DFT results

KRaSiO3(OH) in P21 / DFT (r2SCAN) / electron m* at 14° relative to the a axis: 0.43 m_e / electron effective mass perpendicular to that direction: 0.44 m_e
rhombohedral Mg₂SeBr₂ in No. 166 / r2SCAN+rVV10 / ab-plane effective electron mass: 0.35 m_e / m_e* along c: 1.6 m_e
monoclinic TmNiO₃ / r2SCAN+U / electron effective mass along the b axis: 0.96 m_e / effective mass of electrons at an angle of 14° to [101̄]: 1.7 m_e / effective mass of electrons at an angle of 22° to [101]: 2.3 m_e
monoclinic RbBiIF₃ in No. 12 / DFT (r2SCAN) / electron effective mass along the b axis: 0.62 m_e / effective mass of electrons at an angle of 24° to [101]: 14 m_e / effective mass of electrons at an angle of 3° to [101̄]: 16 m_e
orthorhombic AgBiSF₂ in No. 63 / DFT (r2SCAN) / conduction-band effective mass along a: 0.39 m_e / m_e* along c: 0.69 m_e / electron effective mass along the b axis: 0.80 m_e
Zn3InAlO6 in R3m / DFT (r2SCAN) / ab-plane effective electron mass: 0.27 m_e / m_e* along c: 0.33 m_e
triclinic C₁₆H₁₂N₂S in No. 2 / r2SCAN+rVV10 / effective mass of electrons at an angle of 16° to [11̄1̄]: 3.3 m_e / effective mass of electrons at an angle of 14° to [111]: 5.4 m_e / effective mass of electrons at an angle of 20° to [011̄]: 36 m_e
Ag2MgSiTe4 in I-42m / r2SCAN+rVV10 / ab-plane effective electron mass: 0.18 m_e / m_e* along c: 0.21 m_e
monoclinic Li₃Tb₂DyS₆ in No. 12 / DFT (r2SCAN) / conduction-band effective mass along a: 0.44 m_e / electron effective mass along the b axis: 0.44 m_e / m_e* (⊥ ab): 0.54 m_e
monoclinic K₂SmHoTe₄ in No. 10 / r2SCAN+rVV10 / electron effective mass along the b axis: 0.42 m_e / conduction-band effective mass along a: 0.45 m_e / m_e* (⊥ ab): 0.77 m_e
monoclinic Rb₂PuF₇ in No. 15 / DFT (r2SCAN) / electron effective mass along the b axis: 16 m_e / electron m* at 4° relative to the a axis: 47 m_e
triclinic (C₁₂H₁₄N₂)Br₂ in No. 2 / r2SCAN+rVV10 / effective mass of electrons at an angle of 19° to [101̄]: 2.0 m_e / effective mass of electrons at an angle of 19° to [101]: 2.6 m_e / conduction-band effective mass 14° off the ac-plane normal: 9.1 m_e
LiBa2TcH6 in P-3m1 / DFT (r2SCAN) / ab-plane effective electron mass: 1.3 m_e / m_e* along c: 1.3 m_e
orthorhombic CH₄FrN₃ in No. 62 / r2SCAN+rVV10 / electron effective mass along the b axis: 0.45 m_e / m_e* along c: 0.78 m_e / conduction-band effective mass along a: 1.3 m_e
Lu(IO3)F2 in C2 / DFT (r2SCAN) / electron effective mass m* parallel to the reciprocal axis a*: 1.4 m_e / m_e* along c: 2.5 m_e / electron effective mass along the b axis: 3.7 m_e
Cs2S2O7 in C2/c / DFT (r2SCAN) / effective mass of electrons at an angle of 2° to [101]: 0.43 m_e / electron effective mass along the b axis: 0.58 m_e / effective mass of electrons at an angle of 27° to [101̄]: 0.62 m_e
monoclinic TlPdAuCl₆ in No. 8 / r2SCAN+rVV10 / electron effective mass along the b axis: 0.97 m_e / m_e* (⊥ ab): 4.4 m_e / conduction-band effective mass along a: 49 m_e
triclinic C₁₂H₁₇FN₂O₃ in No. 2 / r2SCAN+rVV10 / conduction-band effective mass 11° off the ac-plane normal: 0.92 m_e / electron m* at 7° relative to the a axis: 8.4 m_e
monoclinic Ce₂NiF₁₀·8H₂O in No. 14 / r2SCAN+U+rVV10 / electron effective mass along the b axis: 37 m_e
orthorhombic CaPdO₃ in No. 74 / DFT (r2SCAN) / m_e* along c: 0.96 m_e / conduction-band effective mass along a: 1.6 m_e / electron effective mass along the b axis: 1.8 m_e
orthorhombic KAgZnSe₂ in No. 67 / r2SCAN+rVV10 / electron effective mass along the b axis: 0.23 m_e / m_e* along c: 0.31 m_e / conduction-band effective mass along a: 0.32 m_e
Zn4CoO5 in P3m1 / r2SCAN+U / ab-plane effective electron mass: 0.23 m_e / m_e* along c: 0.31 m_e
monoclinic C₁₀H₁₅N₅O₄ in No. 4 / r2SCAN+rVV10 / conduction-band effective mass along a: 1.9 m_e / electron effective mass along the b axis: 2.2 m_e
Rb3La2AcSe6 in C2/m / r2SCAN+rVV10 / electron effective mass along the b axis: 0.60 m_e / CB effective mass m_e* at 9° from the a* direction: 0.61 m_e / electron m* at 9° relative to the c axis: 0.68 m_e
monoclinic CsCrP₂O₂Se₄S in No. 5 / r2SCAN+rVV10 / effective mass of electrons at an angle of 4° to [101̄]: 0.30 m_e / electron effective mass along the b axis: 5.0 m_e / m_e* at 20° from the ab-plane normal: 6.4 m_e
monoclinic SiSe₂ in No. 14 / r2SCAN+rVV10 / electron m* at 37° relative to the c axis: 1.1 m_e / CB effective mass m_e* at 37° from the a* direction: 1.6 m_e / electron effective mass along the b axis: 1.7 m_e
rhodochrosite (MnCO3) in R-3c / r2SCAN+U / ab-plane effective electron mass: 1.2 m_e / m_e* along c: 3.7 m_e
monoclinic TlSrF₅ in No. 15 / DFT (r2SCAN) / effective mass of electrons at an angle of 21° to [101]: 0.54 m_e / effective mass of electrons at an angle of 7° to [101̄]: 0.62 m_e / electron effective mass along the b axis: 0.72 m_e
monoclinic Rb₃Ac₂US₆ in No. 12 / r2SCAN+rVV10 / electron effective mass along the b axis: 0.48 m_e / CB effective mass m_e* at 8° from the a* direction: 0.51 m_e / electron m* at 8° relative to the c axis: 0.64 m_e
monoclinic C₅H₈O₃S₂ in No. 14 / r2SCAN+rVV10 / electron m* at 2° relative to the c axis: 1.1 m_e / CB effective mass m_e* at 2° from the a* direction: 5.7 m_e / electron effective mass along the b axis: 10 m_e
tetragonal NaGaGeO₄ in No. 82 / DFT (r2SCAN) / ab-plane effective electron mass: 0.44 m_e / m_e* along c: 0.40 m_e
trigonal Ba₃CdTc₂O₉ in No. 164 / DFT (r2SCAN) / ab-plane effective electron mass: 3.1 m_e / m_e* along c: 2.2 m_e